Computed values

According to LAK on r²SCAN geometries, a Zn atom (bonded to 4 O; to 5 O without the defect; 3.44 Å from the defect) at an O vacancy (charge 0; the missing O was bonded to 2 In and 1 Zn; nearest metals In at 1.6 Å, In at 1.9 Å, Zn at 3.4 Å, Zn at 3.4 Å and Zn at 3.5 Å) in low-density amorphous InGaZnO₄ (5.53 g/cm³) (remark: such values missed their lab check; a learned potential made the glass) has a nuclear quadrupole coupling constant C_Q of ⁶⁷Zn of -23.9 MHz.